Computed values

Sc2Au3Ag (P4mm) by PET-OMAD-S (machine-learned potential) => compression modulus 120 GPa
CaZnP (C2/m) by N12 => compression modulus 65 GPa
V3Ru4Zn (R-3m, no. 166) by PET-OMat-S (machine-learned potential) => compression modulus 225 GPa
Ti3Ge (Cmcm) by MACE-MPA-0 (machine-learned potential) => compression modulus 139 GPa
Cr3PtAu4 (Cmmm, no. 65) by DFT-PBEsol (remark: not the ground state; doubtful: it relaxed to a cell whose proportions differ from the given one's by over 8%) => compression modulus 150 GPa
HfNb2Ge (Cmcm, no. 63) by DFT-PBEsol => compression modulus 167 GPa
SrFeCoSi2 (I-4m2, no. 119) by DFT-r2SCAN => compression modulus 79 GPa
Ga2SnBi2 (I4/mmm, no. 139) by DFT-r2SCAN => compression modulus 51 GPa